Calculations on N migration by the interstitial mechanism in Nb (Im-3m) with r2SCAN + harmonic transition-state theory (remark: this method missed its lab check on diffusivities) yield a log10 of the diffusion coefficient in m²/s at 100 °C of -26.2, a log10 of the diffusion coefficient in m²/s at 400 °C of -17.5, a log10 of the diffusion coefficient in m²/s at 800 °C of -13.4, a diffusion E<sub>a</sub> (local Arrhenius slope, 400 °C) of 1.45 eV and a log₁₀[D₀/(m² s⁻¹)] at 400 °C of -6.6.

Calculations on Al4 Lu1 Ni1 (Cmcm) (after r2SCAN structural relaxation, unit cell with a < c < b) with HSE06 yield a v<sub>F</sub> (Fermi-surface average) of 7.78 ×10⁵ m/s.

With r²SCAN, we obtain for Sc substitution for Al at the coincidence-lattice interface between Al<sub>3</sub>Sc(111) and O-terminated α-quartz SiO<sub>2</sub>(0001) (Γ = 1/0.87 nm⁻² (antisite atoms), 3:4 surface-cell registry, azimuthal rotation 30°, SiO<sub>2</sub> strained 1.7% and 1.7%) (remark: this method missed its lab check; an idealized interface, with no sites tried inside the SiO2; the partner has distorted; a lower structure may exist; the conductor would break within itself first; the fracture surfaces are metastable; the bare oxygen-rich face may have a lower form) a ΔW<sub>sep</sub> per antisite (Rice–Wang), antisite on the Al<sub>3</sub>Sc fracture surface, negative if embrittling of 1.07 eV and a change in the work of separation per unit area for an antisite atom on the Al<sub>3</sub>Sc fracture surface of 0.20 J/m².

Calculations on gas-phase ligand exchange between TiF<sub>4</sub> and SiH<sub>2</sub>I<sub>2</sub> to form TiF<sub>3</sub>I and SiH<sub>2</sub>FI with r2SCAN-D4//ωB97X-D3(BJ) (remark: not checked against measurements) yield a ΔH‡ (298 K, singlet path, vs. separated reactants) of 58.7 kJ/mol.